Calculations on wulfenite (PbMoO4) (space group I41/a) with r2SCAN yield an electron Fröhlich coupling constant α of 4.32, a Fröhlich polaron binding energy for electrons of 167.5 meV, a Fröhlich α$_{h}$ of 4.40, a large-polaron binding energy E$_{p}$ (holes) of 171.9 meV, a high-frequency dielectric constant ε$_{∞}$ used in the polaron model of 4.91 and a total (electronic + ionic) dielectric constant used for polaron modeling of 28.4.